CH3NC(CH3)NCH2 on Al/Rh-terminated RhAl(110) | rev-vdW-DF2 (remark: this method missed its lab check on binding energies) | Gibbs free energy change on adsorption (harmonic) at 200 °C and 10 Pa: -1.09 eV | Gibbs free energy change on adsorption (harmonic) at 300 °C and 10 Pa: -0.79 eV | Gibbs free energy change on adsorption (harmonic) at 400 °C and 10 Pa: -0.49 eV